1. As8O11 in P1: G₀W₀@r²SCAN calculated band gap by G0W0 to which the spectrum is moved 3.59 eV, calculated band gap by G0W0 3.59 eV